First-principles data

At the HSE06+D3(BJ) level, Hf2H4Se3S (space group Cm, #8) (remark: doubtful: the cell and its end members may not have kept one structure) shows a ΔH_mix relative to HfH2Se2 (C2/m) and HfH2S2 (C2/m) of 0.400 meV/atom.